DFT results

## substitutional H on the Ti site 4.2 Å below the Si-terminated C49-TiSi₂(021) surface, axes a < c < b, H sits at the side of the vacancy, whose formation is included
rev-vdW-DF2 results
remark: the real surface would probably be partly covered by its own adatoms
H z-coordinate relative to the top atoms of the clean slab (positive towards vacuum): -2.82 Å
off-center displacement of H: 1.86 Å
nearest H–Si separation: 1.71 Å
nearest H–Ti separation: 1.84 Å
H Bader charge: -0.58 e
max. host atom displacement: 0.18 Å